Relaxed structures from a DFT study of W on Si's site at the C core of the 90° Shockley partial in SiC (F-43m)

They can include metastable forms and reference structures, such as a clean host or a free molecule. Learned potentials proposed many of the starting structures, and made any amorphous part.

The defect in the dipole's cell (C288Si287W), relaxed in r2SCAN:
576
Lattice="15.0888 -15.1411 0.0158 16.9147 15.1411 -0.0209 0 0 12.3218" pbc="T T T"
Si 17.467 -12.286 0.012
C 8.445 -7.885 0.009
Si 15.611 -7.253 0.005
C 15.643 -5.363 0.005
C 20.926 -5.383 0.009
Si 22.698 -4.788 0.027
Si 6.6 -4.699 0.005
Si 17.429 -4.735 0.004
C 22.748 -2.902 0.031
C 27.845 -2.916 0.015
C 6.523 -2.806 0.003
C 17.53 -2.847 0.002
Si 2.875 -2.198 0.009
Si 14.025 -2.197 0.003
C 2.618 -0.31 0.032
C 14.282 -0.314 0.005
Si 0.815 0.321 0.006
Si 6.051 0.36 0.016
C 16.264 2.211 0.002
C 27.318 2.157 0.025
Si 18.064 2.839 -0.003
Si 29.076 2.834 0.003
Si 12.82 2.901 0.001
C 18.15 4.731 -0.002
C 23.554 4.677 0.014
C 12.865 4.768 0.006
Si 25.356 5.328 -0.006
Si 14.628 5.38 0.002
Si 19.95 5.35 -0.005
C 9.341 7.243 -0.001
C 19.967 7.249 -0.005
C 14.634 7.258 0.006
Si 11.103 7.855 0.021
Si 16.4 7.888 -0.002
Si 21.76 7.876 -0.008
C 16.362 9.775 -0.004
C 21.732 9.782 -0.012
Si 12.827 10.357 0.009
Si 18.127 10.407 -0.01
C 18.03 12.297 -0.015
Si 14.474 12.907 -0.013
Si 10.909 0.503 0.138
Si 23.552 2.762 0.092
C 11.08 9.72 0.051
Si 24.52 -2.334 0.19
C 25.068 -0.521 0.647
Si 8.811 0.506 1.166
C 26.6 -0.498 1.335
C 9.407 -2.732 1.447
C 14.748 -10.405 1.547
C 20.036 -10.368 1.53
Si 11.139 -9.802 1.547
Si 16.514 -9.77 1.546
C 11.133 -7.885 1.543
C 16.495 -7.884 1.545
C 21.778 -7.883 1.539
Si 12.933 -7.252 1.545
Si 18.265 -7.251 1.544
Si 7.546 -7.231 1.55
C 12.965 -5.351 1.546
C 18.291 -5.37 1.544
C 7.55 -5.298 1.542
Si 20.065 -4.755 1.548
Si 9.366 -4.661 1.505
Si 14.77 -4.729 1.546
C 20.144 -2.87 1.543
C 14.873 -2.836 1.548
Si 11.333 -2.15 1.526
Si 16.689 -2.204 1.541
C 22.166 -0.382 1.491
C 16.926 -0.318 1.528
Si 18.75 0.31 1.5
Si 30.182 0.312 1.519
C 3.268 2.228 1.532
C 13.641 2.222 1.543
C 18.956 2.198 1.527
C 8.448 2.32 1.466
Si 20.793 2.805 1.527
Si 4.988 2.903 1.516
Si 10.198 2.949 1.525
Si 15.418 2.851 1.542
C 15.492 4.739 1.543
C 20.847 4.708 1.535
C 26.251 4.666 1.531
C 10.22 4.798 1.539
Si 6.7 5.402 1.508
Si 11.988 5.385 1.546
Si 17.274 5.368 1.538
C 17.29 7.259 1.539
C 22.668 7.252 1.539
Si 13.747 7.876 1.549
Si 19.072 7.888 1.535
C 19.04 9.785 1.533
Si 15.462 10.396 1.539
Si 20.821 10.427 1.528
C 15.37 12.281 1.529
Si 17.111 12.929 1.525
C 16.892 14.821 1.522
C 13.075 -12.934 1.553
Si 14.831 -12.294 1.553
Si 23.547 -7.293 1.553
C 23.542 -5.445 1.563
Si 25.291 -4.841 1.634
C 3.825 -2.816 1.552
Si 21.918 -2.272 1.559
Si 26.968 -2.333 1.567
Si 5.61 -2.146 1.565
C 5.338 -0.258 1.612
C 11.75 -0.298 1.589
Si 3.484 0.342 1.563
Si 13.492 0.33 1.56
Si 26.285 2.728 1.551
Si 22.655 5.331 1.551
C 11.987 7.249 1.559
C 13.712 9.753 1.554
C 25.265 -3.001 1.732
C 24.391 2.102 1.667
Si 23.914 0.23 1.882
C 9.088 -0.276 2.892
Si 8.598 -2.103 3.019
C 29.279 -0.334 3.019
Si 21.333 0.268 3.021
Si 27.404 0.267 2.978
Si 7.58 2.948 3.015
C 7.582 4.802 3.043
C 15.731 -12.926 3.089
Si 17.476 -12.286 3.092
C 12.061 -10.42 3.084
C 17.403 -10.402 3.085
Si 13.844 -9.78 3.085
Si 19.156 -9.761 3.08
C 8.445 -7.881 3.088
C 13.828 -7.885 3.084
C 19.135 -7.888 3.083
Si 15.612 -7.255 3.084
Si 20.898 -7.274 3.081
Si 10.239 -7.228 3.079
C 15.645 -5.365 3.084
C 20.903 -5.417 3.087
C 10.256 -5.3 3.067
Si 22.668 -4.845 3.095
Si 12.08 -4.702 3.085
Si 17.43 -4.735 3.084
Si 6.652 -4.637 3.088
C 22.672 -3.018 3.095
C 27.846 -2.9 3.116
C 12.16 -2.803 3.095
C 17.529 -2.848 3.081
C 6.645 -2.669 3.089
Si 2.868 -2.2 3.087
Si 14.018 -2.19 3.09
Si 19.318 -2.224 3.079
C 2.627 -0.308 3.087
C 14.288 -0.306 3.111
C 19.539 -0.336 3.057
Si 0.829 0.322 3.072
Si 10.859 0.349 3.091
Si 16.095 0.324 3.086
C 11.011 2.239 3.06
C 16.281 2.213 3.078
C 21.659 2.156 3.092
C 27.259 2.166 3.064
C 5.826 2.351 3.068
Si 18.085 2.841 3.073
Si 29.049 2.822 3.059
Si 12.784 2.858 3.076
C 12.844 4.739 3.084
C 18.159 4.735 3.076
C 23.549 4.687 3.113
Si 25.357 5.332 3.076
Si 9.344 5.401 3.075
Si 14.616 5.366 3.082
Si 19.957 5.356 3.076
C 14.627 7.248 3.087
C 9.339 7.254 3.085
C 19.977 7.263 3.074
Si 11.107 7.851 3.108
Si 16.396 7.883 3.08
Si 21.771 7.908 3.074
C 11.089 9.704 3.14
C 16.359 9.771 3.078
C 21.762 9.83 3.069
Si 12.826 10.361 3.102
Si 18.125 10.405 3.072
C 18.026 12.295 3.065
Si 14.465 12.918 3.063
Si 6.015 0.5 3.215
Si 23.535 2.765 3.173
Si 24.351 -2.343 3.279
C 23.832 -0.509 3.746
Si 8.106 0.511 4.251
C 22.291 -0.505 4.412
C 8.438 2.321 4.55
C 13.062 -12.935 4.616
Si 14.827 -12.298 4.624
C 14.747 -10.407 4.625
C 20.034 -10.364 4.63
Si 11.163 -9.773 4.624
Si 16.513 -9.773 4.625
C 11.146 -7.867 4.618
C 16.493 -7.886 4.625
C 21.78 -7.88 4.622
Si 18.262 -7.256 4.622
Si 23.548 -7.282 4.639
Si 7.546 -7.226 4.628
Si 12.941 -7.244 4.622
C 18.285 -5.377 4.624
C 23.543 -5.426 4.648
C 7.549 -5.297 4.627
C 12.972 -5.349 4.62
Si 20.057 -4.769 4.625
Si 9.364 -4.66 4.619
Si 14.774 -4.728 4.623
C 20.126 -2.896 4.623
C 3.807 -2.832 4.621
C 14.879 -2.84 4.623
C 9.4 -2.732 4.617
Si 21.895 -2.333 4.616
Si 26.954 -2.261 4.645
Si 11.29 -2.152 4.649
Si 16.691 -2.205 4.621
Si 5.575 -2.146 4.626
C 26.721 -0.367 4.567
C 16.929 -0.319 4.62
Si 3.422 0.334 4.646
Si 13.427 0.342 4.646
Si 18.731 0.313 4.603
Si 30.158 0.312 4.576
C 3.261 2.228 4.622
C 13.629 2.224 4.619
C 18.948 2.203 4.617
Si 15.415 2.848 4.615
Si 20.779 2.817 4.621
Si 26.359 2.821 4.625
Si 4.984 2.909 4.62
Si 10.193 2.903 4.598
C 15.49 4.737 4.62
C 20.843 4.719 4.622
C 26.291 4.721 4.612
C 10.215 4.77 4.61
Si 6.702 5.4 4.594
Si 11.983 5.374 4.628
Si 17.272 5.365 4.617
Si 22.648 5.356 4.63
C 11.986 7.24 4.643
C 17.288 7.256 4.618
C 22.665 7.268 4.617
Si 13.747 7.871 4.63
Si 19.07 7.885 4.616
C 13.715 9.746 4.634
C 19.037 9.779 4.611
Si 15.462 10.398 4.619
Si 20.815 10.421 4.609
C 15.369 12.288 4.607
Si 17.111 12.932 4.604
C 16.892 14.824 4.586
Si 25.296 -4.815 4.694
C 5.165 -0.284 4.681
C 11.568 -0.267 4.694
C 24.571 2.157 4.705
C 25.268 -2.955 4.76
Si 24.973 0.28 4.963
C 7.825 -0.284 5.96
C 10.273 -5.321 6.147
Si 8.318 -2.137 6.092
C 19.614 -0.343 6.104
C 29.357 -0.334 6.133
Si 21.491 0.246 6.055
Si 27.566 0.28 6.094
C 21.708 2.151 6.146
C 27.32 2.181 6.143
C 5.877 2.256 6.144
Si 29.083 2.843 6.141
Si 7.59 2.935 6.102
C 7.581 4.791 6.128
Si 9.345 5.39 6.149
C 18.031 12.298 6.146
Si 14.469 12.913 6.149
C 15.719 -12.926 6.169
Si 17.467 -12.285 6.171
C 12.076 -10.402 6.164
C 17.402 -10.398 6.167
Si 13.853 -9.77 6.166
Si 19.153 -9.744 6.162
C 8.45 -7.869 6.168
C 13.831 -7.877 6.165
C 19.139 -7.872 6.163
Si 15.613 -7.252 6.165
Si 20.907 -7.257 6.162
Si 10.248 -7.23 6.16
C 15.644 -5.362 6.166
C 20.924 -5.386 6.168
Si 22.696 -4.79 6.185
Si 6.6 -4.695 6.168
Si 12.09 -4.71 6.16
Si 17.429 -4.737 6.165
C 22.738 -2.907 6.19
C 27.84 -2.905 6.179
C 6.524 -2.804 6.164
C 12.19 -2.82 6.159
C 17.528 -2.848 6.162
Si 2.876 -2.197 6.171
Si 14.026 -2.196 6.162
Si 19.323 -2.228 6.156
C 2.618 -0.309 6.193
C 14.283 -0.313 6.162
Si 0.815 0.322 6.166
Si 16.079 0.322 6.15
Si 6.052 0.36 6.177
C 16.265 2.211 6.154
C 11.068 2.348 6.154
Si 18.065 2.84 6.15
Si 23.56 2.81 6.155
Si 12.82 2.901 6.161
C 18.149 4.732 6.156
C 23.558 4.712 6.163
C 12.865 4.767 6.167
Si 14.628 5.379 6.164
Si 19.948 5.352 6.16
Si 25.37 5.354 6.152
C 9.341 7.246 6.16
C 14.635 7.258 6.168
C 19.967 7.251 6.157
Si 11.103 7.858 6.184
Si 16.401 7.888 6.16
Si 21.757 7.889 6.159
C 11.079 9.725 6.215
C 16.363 9.776 6.158
C 21.73 9.791 6.151
Si 12.825 10.364 6.173
Si 18.128 10.408 6.153
Si 24.494 -2.295 6.348
Si 10.909 0.503 6.298
C 25.012 -0.421 6.819
Si 8.811 0.506 7.327
C 26.565 -0.459 7.492
C 9.407 -2.731 7.608
C 8.449 2.32 7.627
C 13.07 -12.93 7.705
Si 14.83 -12.293 7.71
C 14.749 -10.404 7.707
C 20.035 -10.367 7.691
Si 11.165 -9.769 7.706
Si 16.514 -9.771 7.707
C 11.148 -7.865 7.703
C 16.494 -7.886 7.705
C 21.778 -7.881 7.7
Si 18.262 -7.256 7.705
Si 23.547 -7.29 7.714
Si 7.545 -7.232 7.714
Si 12.941 -7.242 7.706
C 18.284 -5.379 7.705
C 23.54 -5.44 7.724
C 7.55 -5.297 7.704
C 12.969 -5.345 7.706
Si 20.055 -4.768 7.708
Si 9.366 -4.659 7.666
Si 14.77 -4.727 7.707
C 20.122 -2.895 7.705
C 3.825 -2.815 7.715
C 14.87 -2.836 7.708
Si 21.886 -2.308 7.718
Si 26.954 -2.306 7.721
Si 16.683 -2.208 7.701
Si 5.61 -2.146 7.727
Si 11.333 -2.15 7.686
C 22.09 -0.45 7.657
C 11.75 -0.298 7.749
C 16.914 -0.323 7.686
Si 3.484 0.342 7.724
Si 13.492 0.329 7.719
Si 18.733 0.302 7.659
Si 30.178 0.316 7.676
C 3.267 2.228 7.694
C 13.641 2.221 7.701
C 18.931 2.19 7.677
C 24.596 2.307 7.675
Si 15.418 2.849 7.7
Si 20.765 2.793 7.693
Si 26.411 2.818 7.684
Si 4.987 2.903 7.677
Si 10.199 2.949 7.686
C 15.493 4.737 7.702
C 20.841 4.701 7.692
C 26.297 4.72 7.682
C 10.22 4.798 7.7
Si 22.65 5.32 7.718
Si 6.7 5.402 7.669
Si 11.989 5.385 7.707
Si 17.273 5.366 7.699
C 11.988 7.249 7.72
C 17.29 7.258 7.7
C 22.669 7.252 7.695
Si 13.747 7.877 7.71
Si 19.072 7.888 7.697
C 13.712 9.755 7.713
C 19.041 9.785 7.694
Si 15.463 10.397 7.699
Si 20.822 10.428 7.693
C 15.37 12.284 7.688
Si 17.11 12.931 7.685
C 16.89 14.822 7.68
Si 25.286 -4.825 7.79
C 5.338 -0.258 7.774
C 25.251 -2.971 7.881
Si 23.764 0.204 8.08
C 9.088 -0.277 9.053
Si 27.401 0.278 9.131
C 15.725 -12.926 9.25
C 12.068 -10.413 9.246
C 17.402 -10.403 9.247
Si 13.848 -9.777 9.247
Si 19.155 -9.761 9.242
C 8.448 -7.888 9.248
C 13.829 -7.883 9.245
C 19.134 -7.89 9.244
Si 15.611 -7.256 9.246
Si 20.897 -7.276 9.243
Si 10.24 -7.228 9.24
C 15.641 -5.369 9.245
C 20.902 -5.419 9.249
C 10.257 -5.301 9.229
Si 12.079 -4.702 9.246
Si 17.423 -4.743 9.245
C 17.514 -2.862 9.243
Si 2.868 -2.2 9.248
Si 19.296 -2.246 9.241
Si 8.598 -2.104 9.181
C 19.487 -0.374 9.221
C 2.626 -0.308 9.248
C 29.279 -0.33 9.176
Si 21.253 0.238 9.176
Si 0.827 0.323 9.232
Si 16.089 0.321 9.248
C 21.517 2.1 9.243
C 11.012 2.239 9.221
C 16.273 2.209 9.238
C 27.282 2.18 9.229
C 5.825 2.351 9.229
Si 18.075 2.834 9.232
Si 29.067 2.828 9.226
Si 7.58 2.948 9.176
Si 12.786 2.856 9.237
C 23.541 4.637 9.235
C 12.845 4.738 9.245
C 18.156 4.73 9.236
C 7.582 4.803 9.204
Si 25.352 5.311 9.229
Si 9.344 5.402 9.235
Si 14.617 5.364 9.243
Si 19.956 5.35 9.234
C 14.628 7.247 9.246
C 9.339 7.256 9.245
C 19.977 7.259 9.234
Si 16.396 7.882 9.24
Si 21.775 7.895 9.235
C 16.359 9.77 9.238
C 21.763 9.824 9.232
Si 18.125 10.405 9.233
C 18.026 12.295 9.225
Si 14.464 12.922 9.219
Si 17.473 -12.287 9.253
Si 22.666 -4.846 9.26
Si 6.652 -4.641 9.25
C 22.667 -3.017 9.259
C 27.843 -2.893 9.265
C 12.159 -2.804 9.256
C 6.645 -2.671 9.25
Si 14.015 -2.191 9.252
C 14.284 -0.308 9.273
Si 10.859 0.348 9.252
W 23.652 2.407 9.312
Si 11.106 7.854 9.264
C 11.087 9.71 9.292
Si 12.825 10.366 9.257
Si 24.344 -2.342 9.438
Si 6.015 0.5 9.376
C 23.798 -0.484 9.968
Si 8.106 0.511 10.412
C 22.264 -0.501 10.577
C 26.743 -0.381 10.723
Si 30.161 0.311 10.735
C 8.439 2.321 10.71
C 16.893 14.824 10.746
C 13.06 -12.936 10.788
Si 14.825 -12.299 10.79
C 14.745 -10.408 10.789
C 20.034 -10.364 10.791
Si 11.159 -9.777 10.785
Si 16.512 -9.774 10.788
C 11.144 -7.872 10.78
C 16.492 -7.888 10.787
C 21.78 -7.88 10.784
Si 18.261 -7.257 10.784
Si 23.548 -7.283 10.801
Si 7.545 -7.242 10.787
Si 12.938 -7.247 10.783
C 12.969 -5.352 10.782
C 18.284 -5.379 10.786
C 23.543 -5.427 10.81
C 7.549 -5.306 10.788
Si 20.056 -4.772 10.787
Si 25.298 -4.821 10.849
Si 9.362 -4.665 10.78
Si 14.771 -4.731 10.785
C 20.123 -2.9 10.786
C 3.807 -2.835 10.782
C 14.875 -2.843 10.786
C 9.399 -2.736 10.778
Si 21.89 -2.333 10.782
Si 26.963 -2.27 10.801
Si 11.289 -2.153 10.811
Si 16.684 -2.209 10.784
Si 5.575 -2.148 10.787
C 5.164 -0.285 10.842
C 16.916 -0.325 10.786
Si 3.421 0.333 10.807
Si 13.427 0.341 10.809
Si 18.713 0.305 10.768
C 3.26 2.228 10.783
C 13.629 2.223 10.782
C 18.917 2.193 10.785
Si 15.416 2.846 10.779
Si 20.742 2.814 10.765
Si 26.404 2.811 10.821
Si 4.983 2.909 10.781
Si 10.193 2.903 10.759
C 15.49 4.735 10.782
C 20.833 4.71 10.778
C 26.289 4.706 10.776
C 10.216 4.769 10.77
Si 22.649 5.297 10.77
Si 6.702 5.4 10.755
Si 11.983 5.374 10.787
Si 17.273 5.362 10.777
C 11.985 7.241 10.8
C 22.67 7.237 10.775
C 17.289 7.254 10.779
Si 13.747 7.87 10.788
Si 19.071 7.882 10.775
C 13.714 9.746 10.79
C 19.036 9.777 10.772
Si 15.462 10.397 10.777
Si 20.816 10.417 10.769
C 15.369 12.287 10.765
Si 17.111 12.931 10.763
C 25.274 -2.963 10.908
C 11.567 -0.268 10.856
C 24.685 2.077 11.051
Si 25.021 0.227 11.187
C 7.825 -0.285 12.121
Si 21.491 0.259 12.214
C 15.72 -12.927 12.333
C 12.066 -10.412 12.329
C 17.402 -10.398 12.329
Si 13.847 -9.775 12.329
Si 19.153 -9.743 12.324
C 13.828 -7.881 12.326
C 19.14 -7.871 12.325
Si 20.908 -7.256 12.325
Si 10.242 -7.241 12.321
C 10.27 -5.329 12.309
Si 12.087 -4.715 12.322
C 12.188 -2.823 12.322
Si 19.327 -2.224 12.317
Si 8.317 -2.139 12.252
C 19.618 -0.341 12.267
C 29.372 -0.341 12.293
Si 16.078 0.322 12.316
Si 27.586 0.261 12.26
C 21.69 2.157 12.285
C 5.877 2.255 12.305
C 11.068 2.348 12.315
Si 7.589 2.934 12.263
C 7.581 4.79 12.289
Si 9.345 5.388 12.31
